First-principles data

bare Pt(111) slab, one impact of a neutral 6.8 eV Xe atom, incident angle 45° (0° = normal), undeflected path 1.69 Å from one Pt and 0.41 Å from a second, both in the top layer, sample at 0 K, depths referenced to the topmost host atom, negative outward by r2SCAN molecular dynamics (remark: one trajectory, not a mean) → depth of the projectile (at 109.1 fs) -2.05 Å, depth of the projectile (at 135.6 fs) -2.03 Å, depth of the projectile (at 187.1 fs) -2.45 Å, depth of the projectile (at 236.4 fs) -3.09 Å, depth of the projectile (at 285.7 fs) -3.76 Å, depth of the projectile (at 335.2 fs) -4.41 Å
Si(100)-2×1 fully covered by F-Si-Si-F dimers, one impact of a neutral 35 eV Ar atom, incident along the normal, aimed at a point 0.1 Å from the highest Si atom, on a line that passes 0.59 Å from F 1.5 Å above the top and 0.10 Å from Si at the top, slab at 0 K, depths below the host's highest atom, negative above it by r2SCAN molecular dynamics (remark: one trajectory, not a mean) → depth of the projectile (at 1 fs) -4.69 Å, depth of the projectile (at 6 fs) -4.04 Å, depth of the projectile (at 11 fs) -3.39 Å, depth of the projectile (at 16.4 fs) -2.75 Å, depth of the projectile (at 19 fs) -2.50 Å, depth of the projectile (at 23.9 fs) -2.15 Å
bare Cu(111), one impact of a neutral 25 eV H atom, incident along the normal, on a line that passes 0.71 Å from Cu at the top and 1.90 Å from Cu at the top, slab at 0 K, depths below the host's highest atom, negative above it by r2SCAN molecular dynamics (remark: the slab is thin for this impact; one trajectory, not a mean; leaves out the loss to the electrons, which may be larger) → depth of the projectile (at 0.1 fs) -2.76 Å, depth of the projectile (at 1 fs) -2.13 Å, depth of the projectile (at 1.9 fs) -1.50 Å, depth of the projectile (at 2.8 fs) -0.87 Å, depth of the projectile (at 3.8 fs) -0.27 Å, depth of the projectile (at 4.8 fs) 0.20 Å
fluorinated m-HfO2(-111) slab with F coverage of 18.3 nm⁻², one impact of a neutral 15 eV Ar atom, incident along the normal, aimed at a point 0.1 Å from the middle of the widest gap between the top atoms, on a line that passes 1.73 Å from F 1.0 Å above the top and 1.85 Å from F 0.3 Å above the top, slab at 0 K, depths below the host's highest atom, negative above it by r2SCAN molecular dynamics (remark: one trajectory, not a mean) → depth of the projectile (at 51.5 fs) -1.46 Å, depth of the projectile (at 64.5 fs) -2.02 Å, depth of the projectile (at 77.5 fs) -2.63 Å, depth of the projectile (at 90.4 fs) -3.25 Å, depth of the projectile (at 103.3 fs) -3.87 Å
rearranged amorphous Si3N4 with NH2 and NH groups, one impact of a neutral 15 eV Ar atom, incident along the normal, aimed at a point 0.1 Å from the middle of the widest gap between the top atoms, on a line that passes 1.87 Å from H 2.1 Å below the top and 0.54 Å from N 3.1 Å below the top, slab at 0 K, depths below the host's highest atom, negative above it by r2SCAN molecular dynamics (remark: one trajectory, not a mean; a learned potential made the glass) → depth of the projectile (at 63.9 fs) 2.48 Å, depth of the projectile (at 91.5 fs) 2.69 Å, depth of the projectile (at 172.5 fs) 1.57 Å, depth of the projectile (at 222 fs) 0.42 Å, depth of the projectile (at 272.6 fs) -0.82 Å, depth of the projectile (at 337.5 fs) -2.53 Å
bare W(100), one impact of a neutral 15 eV He atom, incident along the normal, on a line that passes 0.42 Å from W at the top and 1.76 Å from W 1.5 Å below the top, slab at 0 K, depths below the host's highest atom, negative above it by r2SCAN molecular dynamics (remark: one trajectory, not a mean) → depth of the projectile (at 14.7 fs) -1.47 Å, depth of the projectile (at 17.3 fs) -1.92 Å, depth of the projectile (at 19.8 fs) -2.38 Å, depth of the projectile (at 22.3 fs) -2.84 Å, depth of the projectile (at 24.8 fs) -3.31 Å, depth of the projectile (at 27.3 fs) -3.77 Å
MoS2 monolayer, one impact of a neutral 25 eV Xe atom, normally incident, aimed 1.44 Å from one top-layer S atom and 1.89 Å from another, substrate temperature 0 K, depths relative to the highest substrate atom, negative above it by r2SCAN molecular dynamics (remark: one trajectory, not a mean) → depth of the projectile (at 65.5 fs) -0.56 Å, depth of the projectile (at 108 fs) -0.10 Å, depth of the projectile (at 184.4 fs) -0.98 Å, depth of the projectile (at 205.6 fs) -1.56 Å, depth of the projectile (at 226.4 fs) -2.20 Å, depth of the projectile (at 265.9 fs) -3.48 Å
C(0001) (graphite), one impact of a neutral 5 eV Ar atom, incident angle 45° (0° = normal), undeflected path 1.90 Å from one C and 1.47 Å from a second, both in the top layer, sample at 0 K, depths referenced to the topmost host atom, negative outward by r2SCAN molecular dynamics (remark: one trajectory, not a mean) → depth of the projectile (at 1.3 fs) -3.41 Å, depth of the projectile (at 15.6 fs) -2.91 Å, depth of the projectile (at 28.6 fs) -2.49 Å, depth of the projectile (at 44.2 fs) -2.12 Å, depth of the projectile (at 49.4 fs) -2.05 Å, depth of the projectile (at 62.4 fs) -2.02 Å